DFT results

formula	system	theory	remark	binding energy offset of the zinc 2p3/2 photoemission peak from the substrate's own peak [eV]
amorphous InGaZnO4 surface with OH at an areal density of 6.9 nm⁻²	surface Zn atom (bonded to 4 O; 3.5 Å below the adsorbate-free surface's top heavy atom; one of 2 alike) beside reacted AlEt3 (split into C4H10Al (on O) and C2H5 (on Ga)), θ = 0.86 nm⁻²	PBEsol ΔSCF on r2SCAN+rVV10 geometries	its lab check passed, but had no case like this; one small patch, and a learned potential made the glass; the surface is metastable, as it has a lower form; other products may be lower	0.21